r2SCAN+rVV10 with HSE06 band edges gives Fm-3m Pd(110) on Ia-3 Mg3P2(110) (remark: this method failed a lab check: a barrier's change between two metals on one substrate) a barrier height ΦBn of 0.700 eV and a barrier height ΦBp of 1.53 eV. r2SCAN with HSE06 band edges gives a V5Si3/Ge (100) Schottky junction a barrier height ΦBn of 0.565 eV and a barrier height ΦBp of 0.0872 eV. r2SCAN+rVV10 with HSE06 band edges predicts that Pt (001) in contact with Hf-terminated SrHfO3 (101) has a barrier height ΦBn of 3.31 eV. r2SCAN with HSE06 band edges predicts that a NiAs/BeTe (001) Schottky junction (remark: this method failed a lab check: a barrier's change between two contacts on one III–V crystal; this method failed a lab check: a barrier's change between two nitrides or other such compounds on Si or Ge) has a barrier height ΦBn of 1.95 eV and a barrier height ΦBp of 0.457 eV. r2SCAN+rVV10 with HSE06 band edges gives a hexagonal Ti (10-10)/rhombohedral CuRhO2 (01-12) Schottky contact (remark: this method failed a lab check: a barrier's change between two metals on one substrate) a barrier height ΦBn of 0.844 eV and a barrier height ΦBp of 1.45 eV. r2SCAN+rVV10 with HSE06 band edges predicts that a cubic Cu (111)/monoclinic HfO2 (10-1) Schottky contact (remark: this method failed a lab check: a barrier's change between two metals on one substrate) has a barrier height ΦBn of 2.15 eV and a barrier height ΦBp of 3.52 eV. r2SCAN with HSE06 band edges predicts that a Pt2Si/Ge (100) Schottky junction has a barrier height ΦBn of 0.682 eV and a barrier height ΦBp of -0.0290 eV. r2SCAN+rVV10 with HSE06 band edges gives the NiAl (110)–ML PtSe2 interface (remark: this method failed a lab check: a barrier's change between two contacts, against spectra) a barrier height ΦBn of 1.03 eV and a barrier height ΦBp of 0.716 eV.